Computed values

formula; functional; shortest bond from adsorbate Ti to surface N [Å]; shortest bond from adsorbate Ti to surface Ti [Å]; shortest bond from adsorbate F to surface Ti [Å]; shortest bond from adsorbate N to surface Ti [Å]; longest Ti-F bond length within the adsorbate [Å]; Ti-N bond length within the adsorbate [Å]
adsorbed TiNF3 on N/Ti-terminated TiN(100); rev-vdW-DF2; 1.95; 2.75; 2.01; 1.83; 2.12; 1.77